Ni₅Co₆Nb (Cmmm, No. 65); HISS (remark: doubtful: the cell isn't fully relaxed); calculated band gap: 0.00 eV
MnSrAs (P4/nmm, No. 129), under 4.5 GPa pressure; PBEsol+DMFT; calculated band gap: 0.00 eV
GdF₃ (gadolinium fluoride) (P6₃/mmc, No. 194); PBE0-1/3; calculated band gap: 11.61 eV; vs measured: GdF3 (Pnma): band gap 11.0 eV (film)
CsSe₃ (P1̄, No. 2), lattice parameters set to CsS₃ values; EV93; calculated band gap: 0.68 eV